LDA run on hexagonal BaMg6Ag3Au (space group P-6m2, no. 187) (remark: doubtful: it includes the strain energy of another functional's geometry) finished: energy of mixing from BaMg6Ag4 and BaMg6Au4 in the P-6m2 structure = -11.39 meV/atom
PBEsol run on cubic Cr2Al3 (space group P4132, no. 213) finished: density of states within about 0.4 eV of the Fermi level = 0.796 states/eV per atom